{"compound": "InSbO₃", "space_group": "R3m", "system": "at 6 GPa", "method": "r2SCAN", "remark": "without LO-TO splitting", "maximum zone-center phonon frequency (no LO-TO splitting) [cm^-1]": 727}
{"compound": "Ca2Co4B4ON", "space_group": "Cmmm", "method": "r2SCAN+rVV10", "cell volume per atom [Å³/atom]": 10.2}
{"compound": "Zn₄Sn₃GeN₈", "space_group": "P1", "system": "at 15 GPa", "method": "PBEsol+D3", "theoretical E_g [eV]": 0.86}
{"compound": "TaAgCu₂", "space_group": "I4/mmm", "system": "in the TaRuCu₂ lattice", "method": "r2SCAN", "in-plane ρ_0 × λ (⊥ c) [10⁻¹⁶ Ω m²]": 8.277, "out-of-plane (c-axis) ρλ product [10⁻¹⁶ Ω m²]": 15.04}